Computed values

Formula, Symmetry, System, Method, Remark, Result
N diffusion along the coincidence interface between Cu (111) and the O-terminated (0001) face of α-quartz SiO2, -, "coincidence-site match of 4:1 surface cells, θ = 0°, SiO2 strain 2.8%, 2.8%", PBEsol, the same calculation in r2SCAN missed its lab check; an idealized interface; some host atoms leave their sites in the lowest form, "activation energy including any defect formation (along [-101]) 0.82 eV; activation energy including any defect formation (along [1-21]) 0.82 eV; activation energy in the easiest direction minus the bulk's -0.26 eV; activation energy in the easiest direction minus the bulk's, plus the segregation energy -0.95 eV"
amorphous gallium-zinc oxide (1:5 Ga:Zn), -, "O atom (of a hydroxyl; neighbours Zn at 1.92 Å (which has 4 O), Zn at 2.08 Å (5 O), Zn at 2.09 Å (4 O); H at 1.003 Å; 1.0 Å from the defect) at interstitial H (charge +1; as a hydroxyl; nearest metals Zn at 2.5 Å, Zn at 2.6 Å, Zn at 2.6 Å, Zn at 2.7 Å and Zn at 2.7 Å)", r2SCAN, such values missed their lab check; a learned potential made the glass; includes a lasting rearrangement of the glass, quadrupole coupling C_Q of ¹⁷O -4.24 MHz; field-gradient asymmetry η 0.42
SiH2I2 adsorbed on Si-terminated Mo3Si(110) precovered with 14.8 F per nm², -, 1.35 nm² cell, rev-vdW-DF2, the surface itself rearranges; the layer rearranges into a lower form than its reference; an adsorbed state may be short-lived; it may split as it lands; may include a further rebuilding of the surface, net Bader charge on the adsorbate 0.06 e; work function change on adsorption 0.03 eV; highest harmonic wavenumber of the adsorbate 2200 cm-1
HF-containing peracetic acid (aq) oxidation of the Ge-Si bond of GeH(SiH3)(OH)-SiH3 (SiGe cluster model), -, "3 more explicit waters, c(etchant) = 1 mol/L, etchant preassembled, oxidation in multiple steps", PBE0-D3(BJ)/SMD//B3LYP-D4, this method missed its lab check; ωB97M-V's barriers for Ge and SiGe are far above those from measured etch rates, "Gibbs energy barrier at 25 °C (largest rise from the reactants or any minimum reached first) 66.3 kJ/mol; log10 of the Eyring rate per bond in s⁻¹ (25 °C, 1 mol/L of preassociated etchant) 1.2"
protonolysis channel of the gas-phase MoI4 + (CH3)2NNH2 reaction leading to Mo(CH3N(CH3)NH)I3 + HI, -, -, ωB97X-D3(BJ), -, "activation entropy at 298 K and 1 bar (from separated reactants, triplet path) -186.9 J/(mol K); zero-point contribution to the activation enthalpy (from separated reactants, triplet path) 2.3 kJ/mol"
ferroelectric LiNbO3, -, manganese at the niobium position (MnNb), r2SCAN, -, "distance from the Mn atom to its nearest neighbour, O (charge -3) 2.02 Å; displacement of the Mn atom from the lattice site (charge -3) 0.05 Å"
"initially bare Cu(110), then modified (added Br: 11.2 per nm²)", -, "recoil ejection of Br from the surface, kick along the outward normal to the Br atom, which has 2 Br-Cu bonds to the surface and is outermost, 0.72 nm² cell at 0 K", r²SCAN molecular dynamics, not checked against measurements, outward kinetic energy left to the Br once it has escaped (estimated after a recoil of 4.446 eV) 0.12 eV; outward kinetic energy left to the Br once it has escaped (estimated after a recoil of 5.486 eV) 1.36 eV
m-HfO2, -, "tungsten–vacancy defect pair (WHf–VO), charge +1, spin 1/2, on the O site with 4 Hf at a mean 2.20 Å, about C1 symmetry, nucleus: Hf with 6 O at 2.04 to 2.20 Å, 3.4 Å from the atom with the most spin", r²SCAN on HSE06 geometries, -, net spin on the atom (in its Voronoi cell) -0.022 electrons
"4H-SiC(0001), with one H on each top Si atom", -, "band of the antisymmetric C-H stretch of CH3 bonded to N (the 2nd highest in wavenumber of 3 such; 3 modes per cell) at the reacting site after the step Si-H* + Hf(NMe2)4 → Si-Hf(NMe2)3* + HNMe2, 1.0 nm² cell", rev-vdW-DF2, the product may have lower forms, mean length of the stretching bonds 1.102 Å
amorphous SiO2 surface with 4.1 OH groups per nm², -, "band of the antisymmetric C-H stretch of CH3 bonded to C (4 modes per cell) at the reacting site before the step O-H* + (O)2Hf(NEtMe)2* → (O)3Hf(NEtMe)* + HNEtMe (earlier: Hf(NEtMe)4 binds at O-H and loses NEtMe as HNEtMe, then the grafted group loses NEtMe as HNEtMe to another O-H), supercell cross-section 1.5 nm²", rev-vdW-DF2, "not checked against measurements; one small patch, and a learned potential made the glass", "infrared intensity (per cell, field normal to the surface) 9.0 km/mol"
PtAl2, "Fm-3m, cubic", "sodium impurity atoms dissolved, chemical potentials bounded by the elemental phases or spontaneous vacancy formation, competing compounds not considered", r2SCAN, this method missed its lab check, "equilibrium activation energy of diffusion by Al vacancies, from its most stable site (Pt-rich) 1.69 eV; equilibrium activation energy of diffusion by Al vacancies, from its most stable site (Al-rich) 3.35 eV"
AlAs, -, "vacancy–hydrogen defect pair (Vac(Al)–H(i)), charge -2, atom: As with 3 Al at 2.40 to 2.41 Å, 2.3 Å from the defect", PBEsol ΔSCF on r²SCAN geometries, such values missed their lab check; one k-point can split like atoms by about 0.3 eV, core-level As 3d binding-energy shift (relative to the perfect crystal) -1.33 eV
Ga2O3 with an amorphous structure, -, "Ga atom (bonded to 5 O; 2.38 Å from the defect) at interstitial H (charge -1; as a hydroxyl; nearest metals Ga at 2.3 Å, Ga at 2.3 Å, Ga at 2.4 Å, Ga at 2.5 Å and Ga at 2.9 Å)", r2SCAN, such values missed their lab check; a learned potential made the glass; metals trap two of the electrons; includes a lasting rearrangement of the glass, quadrupole coupling C_Q of ⁷¹Ga -16.8 MHz; field-gradient asymmetry η 0.39
gas-phase protolysis MoO2(acac)2 + HCl → MoO2(acac)Cl + Hacac, -, "Hacac: acetylacetone (enol), acac: acetylacetonate", PW6B95-D3(BJ)//ωB97X-D3(BJ), the same calculation in ωB97M-V missed its lab check on activation energies, "activation enthalpy at 298 K (from separated reactants, singlet path) 31.9 kJ/mol"
a Si vacancy with added 4 H near the interface of SiO2 on 4H-SiC(11-20), -, 2.3 Å into the 4H-SiC from interface 1, r2SCAN, one site in one model; not checked against measurements, binding energy (positive if bound) relative to 4 free H atoms (Fermi level at the CBM of 4H-SiC) 13.89 eV
clean (111) surface of rhodium, -, "band of the Mo-Cl stretch of Cl bonded to Mo (one mode per cell) at the reacting site before the step MoO2Cl* → MoO2* + Cl* (earlier: MoO2Cl2 dissociates at its bond to Cl), supercell cross-section 1.0 nm²", rev-vdW-DF2, such values missed their lab check in r2SCAN+rVV10, harmonic wavenumber 403 cm-1
gaseous SiHCl2, -, name: dichlorosilyl radical, binary-encounter-Bethe (BEB) theory on G0W0 levels//ωB97X-D3(BJ), not checked against measurements, "electron-impact ionization rate coefficient (Maxwellian electrons, kT = 2 eV) 2.5e-16 m³/s; electron-impact ionization rate coefficient (Maxwellian electrons, kT = 3 eV) 2.2e-15 m³/s; electron-impact ionization rate coefficient (Maxwellian electrons, kT = 5 eV) 1.5e-14 m³/s; electron-impact ionization rate coefficient (Maxwellian electrons, kT = 10 eV) 7.6e-14 m³/s"
zinc-blende BN, -, "interstitial hafnium diffusion, path: the lowest for long-range travel, charge +4", r2SCAN, not checked against measurements, lowest principal value of the saddle's elastic dipole less the ground state's orientation average (positive if it expands the crystal) -17.2 eV; middle principal value of the saddle's elastic dipole less the ground state's orientation average (positive if it expands the crystal) 12.5 eV; highest principal value of the saddle's elastic dipole less the ground state's orientation average (positive if it expands the crystal) 32.1 eV
"TiSi2(001) (Strukturbericht C54, clean surface)", -, "surface Ti atom (bonded to 8 Si, and to F of the adsorbate; level with the adsorbate-free surface's top heavy atom) beside intact adsorbed SiF2, coverage 0.64 × 10¹⁴ cm⁻²", r²SCAN+rVV10, "the thin slab distorts; the surface is metastable, as it has a lower form; a bond of the surface opens", shortest bond length Ti-Si 2.57 Å; longest bond length Ti-Si 3.01 Å; bond length Ti-F (to the adsorbate) 2.14 Å
Pt monomer at an A step (square microfacet) on Au(111), -, -, transition-state theory on r²SCAN+rVV10, this method missed its lab check on barriers, rate per path of hopping along the step's foot (25 °C) 0.24 s⁻¹; rate per path of hopping along the step's foot (100 °C) 100 s⁻¹; rate per path of hopping along the step's foot (250 °C) 100000 s⁻¹; rate per path of hopping along the step's foot (400 °C) 4.7e+06 s⁻¹
AlI adsorbed on Al/Rh-terminated RhAl(110) precovered with 8.9 O per nm², -, 1.01 nm² cell, rev-vdW-DF2, this method missed its lab check on clean surfaces; the surface itself rearranges; may include a further rebuilding of the surface, adsorption energy (negative if bound) -4.08 eV; change in adsorption energy from the clean surface (positive if weaker) -0.98 eV
Mn_2 cluster adsorbed on Pt(111), -, "lowest-energy structure found, unreacted with the surface", RPBE, the same calculation in r2SCAN+rVV10 missed its lab check, binding energy per atom against isolated adatoms (positive if bound) -0.07 eV; energy to detach one atom as an isolated adatom -0.14 eV; binding energy per atom against free atoms (positive if bound) 3.46 eV
amorphous indium-gallium oxide (1:1 In:Ga), -, "O atom (bonded to 2 In and 1 Ga; 3.09 Å from the defect) at an O vacancy (charge +2; the missing O was bonded to 3 In; nearest metals In at 2.7 Å, In at 2.7 Å, Ga at 2.8 Å, In at 2.9 Å and In at 3.2 Å)", r2SCAN, such values missed their lab check; a learned potential made the glass, quadrupole coupling C_Q of ¹⁷O 5.18 MHz; field-gradient asymmetry η 0.62
the reaction Zr(CH3O)(MeCp)2(CH3)* → Zr(MeCp)2(CH3)* + CH3O* on Si-terminated ZrSi2(021) (axes c < a < b), -, -, rev-vdW-DF2, "this method missed its lab check; an earlier saddle may be higher; only an estimate, as no saddle converged", activation barrier from the adsorbed reactant 0.86 eV; energy of the transition state relative to the gas-phase reactant -0.56 eV
Sn_1 on Zn(0001), -, -, r²SCAN+rVV10, -, distance to the nearest Zn atom (at its lowest site) 2.71 Å; height above the clean surface's outermost atom (at its lowest site) 2.15 Å; Bader charge (at its lowest site) 0.06 e; magnitude of its Hirshfeld spin moment (at its lowest site) 0.00 μB
"bare, unpassivated (100) TiN", -, "I atom (bonded to Ti of the surface) of the adsorbed product of the step SiH2I2 → SiH2I* + I*, coverage 0.86 × 10¹⁴ cm⁻²", RPBE ΔSCF on r²SCAN+rVV10 geometries, "its lab check passed, but had no case like this; the program warned about the relaxation's electronic state; the product may have lower forms", "core-level I 3d5/2 binding energy (from the Fermi level, calibrated to one measured line) 619.03 eV"
Mg_W substitutional defect in amorphous W39Si23N38, -, averaged over the different sites, r2SCAN, not checked against measurements; a learned potential made the glass; only 2 sites gave a value; sites were chosen for an easy hop of the host's atom, activation energy of the vacancy hop relative to W's own (barrier difference less binding) -0.80 eV
bare (111) slab of bixbyite-phase In2O3, -, "N atom (bonded to 2 C and Si, and to In of the surface) of intact adsorbed SiMe3(NMe2), coverage 0.56 × 10¹⁴ cm⁻²", HSE06 ΔSCF on r²SCAN+rVV10 geometries, "its lab check passed, but had no case like this", "core-level N 1s binding energy (from the vacuum level of the adsorbate-free surface, calibrated to one measured line) 404.72 eV"
gas-phase dissociation Co(acac)(C4H6) → Co(C4H6) + acac, -, "acac: acetylacetonato, ligand: butadiene", B2GP-PLYP-D3(BJ)//ωB97X-D3(BJ), not checked against measurements; a ground state's spin is unsure, bond dissociation energy at 0 K 4.45 eV
Ru, "Fm-3m, cubic", "compressed along the [100] axis, cell otherwise free to relax", r2SCAN, "not checked against measurements; run without spin, though a magnetic state lies lower at the highest stress; approximate; only a few wavevectors were tested", true stress at the first instability (by a soft phonon) 33.7 GPa; engineering compressive strain at the first instability 8.3 %
wurtzite AlN, P63mc, "Ta on Al's site, net spin 0 μB at charge +2 and 1 μB at charge +1", HISS, such values missed their lab check, vertical emission energy if radiative (electron capture at charge +2) 1.99 eV; vertical photoionization energy (electron release from charge +1) 3.80 eV; vertical emission energy if radiative (hole capture at charge +1) 2.81 eV; vertical photoionization energy (hole release from charge +2) 4.63 eV
Al2SbAs, "P-4m2, tetragonal", "tin at the aluminum position (SnAl), ordered alloy, under the most favorable growth conditions for the defect, Δμ_Sn = -0.01 eV and Δμ_Al = -0.48 eV relative to the elemental phases", r²SCAN+rVV10 with HSE06 band edges, not checked against measurements, formation energy with Fermi level at valence band top (charge +1) -0.25 eV; formation energy with Fermi level in mid gap 0.41 eV